DFT results

| Formula | System | Method | Remark | Mean energy of the second-lowest Ti d level in the conduction band (above the valence band edge) [eV] | Bottom of the second-lowest Ti d level in the conduction band (above the valence band edge) [eV] | Top of the second-lowest Ti d level in the conduction band (above the valence band edge) [eV] | Filling of the second-lowest Ti d level in the conduction band [%] | Share on Ti of the second-lowest Ti d level in the conduction band [%] |
|---|---|---|---|---|---|---|---|---|
| titanium-doped 4H-SiC (P6_3mc) with [Ti_Si] = 7.6×10²⁰ cm⁻³ (1.56% of that sublattice) | periodic array of neutral dopants, site beside 4 C (quasi-cubic), at the undoped r2SCAN lattice, site symmetry 3m, no spin-orbit coupling | TASK on r2SCAN geometries | not checked against measurements; another form is close in energy, and other methods may prefer it | 4.13 | 3.95 | 4.42 | 0.0 | 37 |